Al3P2Sb (#156), -2.4% uniaxial strain along [11-20] by TPSS => strain energy 4.762 meV atom⁻¹, stress along the uniaxial loading direction (positive for tension) -2.695 GPa
wurtzite cadmium(II) selenide (#186), -1.5% biaxial strain in the (0001) plane by PET-OMat-S (machine-learned potential) => strain energy 3.402 meV atom⁻¹, average in-plane normal stress (+ tensile, − compressive) -1.211 GPa
In2Ga4PSb5 (#156), -2.4% biaxial strain in the (11-20) plane by r²SCAN => strain energy 11.53 meV atom⁻¹, average in-plane normal stress (+ tensile, − compressive) -2.725 GPa
cobalt arsenide sulfide (CoAsS) (#31), +1.2% shear strain between [010] and [001] by r²SCAN => strain energy 0.869 meV atom⁻¹, shear stress component 1.580 GPa
AlZn2MgCa (#119), +1.5% biaxial strain in the (001) plane by HSE (remark: doubtful) => strain energy 1.357 meV atom⁻¹
InGa3Te3Se (P3m1), +1.5% biaxial strain in the (0001) plane, other dimensions held by r2SCAN+D3(BJ) => strain energy 4.024 meV atom⁻¹, average in-plane normal stress (+ tensile, − compressive) 1.373 GPa
Pt5Rh (#65), +3% biaxial strain in the (010) plane by MACE-MPA-0 (machine-learned potential) => strain energy 14.66 meV atom⁻¹, average in-plane normal stress (+ tensile, − compressive) 4.613 GPa
Mg4ZnS2Se3 (Imm2), -0.75% biaxial strain in the (001) plane by GGA-PBEsol => strain energy 0.425 meV atom⁻¹, average in-plane normal stress (+ tensile, − compressive) -0.384 GPa
Sc2Rb2F4Br3Cl (#107), -4.5% biaxial strain in the (001) plane by DFT-LDA => strain energy 49.42 meV atom⁻¹, average in-plane normal stress (+ tensile, − compressive) -8.154 GPa
NiCo3Si8 (#221), +1.5% biaxial strain in the (110) plane by GFN1-xTB (tight binding) => strain energy 3.299 meV atom⁻¹, average in-plane normal stress (+ tensile, − compressive) 2.297 GPa
AlP (P42/mnm), +3% uniaxial strain along [001] by GFN1-xTB (tight binding) => strain energy 5.922 meV atom⁻¹, stress along the uniaxial loading direction (positive for tension) 2.762 GPa
AlZn3 (R-3m), -3% biaxial strain in the (0001) plane by r²SCAN (remark: doubtful: the k-mesh, or the interpolation on it, may be too coarse) => strain energy 3.146 meV atom⁻¹, average in-plane normal stress (+ tensile, − compressive) -0.540 GPa